Simulation summary

Task: estimate the r²SCAN+U result for AuGe7V16O48 [P1] (remark: the magnetic order is undecided).
Answer: largest atomic moment 0.87 μB, magnetisation 0.24 T and lead of parallel spins over the best other order 0.0 meV per magnetic atom

Q: What does r²SCAN give for La12NiBi6Se5 [C2/m] (remark: the magnetic order is undecided)?
A: The largest atomic moment is 0.19 μB, the magnetisation is 0.00 T, the size of the spin polarisation at Fermi level is 0.00 % and the lead of parallel spins over the best other order is -1 meV per magnetic atom.